{"formula": "Ba2Sr2Ca5", "sg": "C2/m", "xc": "DFT-r2SCAN", "mean atomic volume [Å³/atom]": 51.1}
{"formula": "SrCa4Zn2", "sg": "P21/m", "xc": "DFT-r2SCAN", "mean atomic volume [Å³/atom]": 34.6}
{"formula": "CaTeS2Br", "sg": "P21/m", "xc": "r2SCAN+rVV10", "mean atomic volume [Å³/atom]": 34.7}
{"formula": "HgYNaCl6", "sg": "P-31c, trigonal", "xc": "r2SCAN+rVV10", "mean atomic volume [Å³/atom]": 26.5}